[r²SCAN+rVV10] clean surface of Al2O3 in the amorphous phase, surface Al atom (bonded to 3 O, and to C of the adsorbate; 0.1 Å below the adsorbate-free surface's top heavy atom) beside reacted ZnEt2 (split into C2H5Zn (on O) and C2H5 (on Al)), adsorbate coverage of 0.90 per nm² (remark: one small patch, and a learned potential made the glass; other products may be lower): shortest bond length Al-O = 1.77 Å, longest bond length Al-O = 1.84 Å, bond length Al-C (to the adsorbate) = 1.98 Å
[r²SCAN+rVV10] La2O3(0001) (hexagonal, hydroxylated, 10.0 OH/nm²), Al atom (in C3H8AlO2; bonded to 2 O, and to 2 O of the surface) of the adsorbed product of the step O-AlMe(OiPr)* + H2O → O-Al(OH)(OiPr)* + CH4 (earlier: AlMe2(OiPr) monomer binds at O-H and loses Me as CH4), adsorbate coverage of 0.83 per nm² (remark: one of several forms of this termination; the surface is metastable, as it has a lower form; the product may have lower forms): shortest bond length Al-O = 1.74 Å, longest bond length Al-O = 1.77 Å, shortest bond length Al-O (to the surface) = 1.74 Å, longest bond length Al-O (to the surface) = 1.78 Å, height above the adsorbate-free surface's top heavy atom = 0.8 Å